Computed values

| compound | system | theory | remark | result |
|---|---|---|---|---|
| clean W(110) | tetraisopropoxohafnium adsorbed on a full inhibitor layer of bis(dimethylamino)dimethylsilane (bound by SiMe2(NMe2)2 → SiC4H12N* + C2H6N*; 1.3 per nm²), less one molecule per cell,, 1.48 nm² periodic slab model | transition-state theory on optB88-vdW//r2SCAN+rVV10 | not checked against measurements; with estimated vibrations | activation energy for molecular desorption from the Arrhenius equation at 250 °C 2.82 eV; decadic logarithm of the molecular desorption rate constant in s⁻¹ at 150 °C -10.9; decadic logarithm of the molecular desorption rate constant in s⁻¹ at 250 °C -4.5; decadic logarithm of the molecular desorption rate constant in s⁻¹ at 350 °C -0.2 |
| gas-phase MoF<sub>5</sub> + BH<sub>3</sub> ligand-exchange product complex before dissociation into MoHF<sub>4</sub> and BH<sub>2</sub>F | multiplicity: doublet | ωB97X-D3(BJ) | - | B–F distance (bond formed in the reaction) 1.50 Å; boron-fluorine bond order from Mayer analysis for the bond that the reaction forms 0.68 |
| the gas-phase dissociative electron attachment e⁻ + GaMe2(NH3) → GaMe2⁻ + NH3 | - | CCSD(T)//ωB97X-D3(BJ) | not checked against measurements | minimum energy thermochemically required for the reaction at 0 K -0.46 eV |
| formation of the SiBr⁺/Cl⁻ ion pair in electron collisions with free SiClBr molecules | - | PBE0-D3(BJ)//ωB97X-D3(BJ) | not checked against measurements | minimum energy thermochemically required for the reaction at 0 K 8.22 eV |